RhSbSe$_4$ (C2/m, monoclinic), nanosheet, 1 layer by r2SCAN+D3(BJ) => formation enthalpy -0.31 eV per atom
ordered ScHf$_{0.5}$Zr$_{1.5}$Zn$_3$ (I4mm, tetragonal) by HSE06 hybrid DFT => formation enthalpy -0.31 eV per atom
LaFeCoB$_2$ (I$\bar{4}$m2, tetragonal) by HSE06 hybrid DFT (remark: doubtful: it includes the strain energy of another functional's geometry) => formation enthalpy -0.09 eV per atom
Sn$_4$PtS$_8$Se$_2$ (P3m1, trigonal) by DFT-LDA (remark: doubtful: it includes the strain energy of another functional's geometry) => formation enthalpy -0.48 eV per atom
BaSr$_2$Zn (P4/mmm, tetragonal) by SOGGA (remark: doubtful: it includes the strain energy of another functional's geometry) => formation enthalpy -0.02 eV per atom
AlGeO$_3$ (P$\bar{3}$1m, trigonal) by r2SCAN meta-GGA => formation enthalpy -2.51 eV per atom
ordered Mg$_{0.5}$Cd$_{0.5}$Se (I$\bar{4}$2d, tetragonal) by r2SCAN+D3(BJ)+SOC => formation enthalpy -1.10 eV per atom
tin ditelluride (R$\bar{3}$m, rhombohedral), nanosheet, 1 layer by SevenNet-0 (machine-learned potential) (remark: doubtful: it includes the strain energy of another functional's geometry) => formation enthalpy -0.18 eV per atom
VMo$_2$ (P2$_1$/m, monoclinic) by DFT-LDA (remark: doubtful: it includes the strain energy of another functional's geometry) => formation enthalpy -0.07 eV per atom
Co$_3$PdPtNi$_3$ (Fmmm, orthorhombic) by r2SCAN meta-GGA => formation enthalpy -0.05 eV per atom
SnHgSe2 (R3m) by rev-vdW-DF2 => formation enthalpy -0.16 eV per atom
ordered Cs$_{1.5}$Rb$_{0.5}$AgBi (Pm, monoclinic) by DFT-LDA (remark: doubtful: it includes the strain energy of another functional's geometry) => formation enthalpy -0.35 eV per atom
Sr3Pt4Zn4 (I-43m) by r2SCAN meta-GGA => formation enthalpy -0.71 eV per atom
La2Cu2GeSn (P-6m2) by r2SCAN+SOC (remark: doubtful: it includes the strain energy of another functional's geometry) => formation enthalpy -0.69 eV per atom
ZrTi$_2$Sn$_2$S$_{10}$ (C2/m, monoclinic) by r2SCAN+D3(BJ) => formation enthalpy -1.19 eV per atom
D024 TiPt$_3$ (P6$_3$/mmc, hexagonal) by optB86b-vdW (remark: doubtful: it includes the strain energy of another functional's geometry) => formation enthalpy -0.87 eV per atom